compound & space group & method & E_f [eV atom⁻¹] \\
\hline
LiBC & P-6m2 & PBE & -0.38 \\
NaMgSi & P4/nmm & PBE & 0.04 \\
MgRh6P4 & P-6m2 & PBE & -0.75 \\
RbTe & P-62m & r2SCAN & -1.02 \\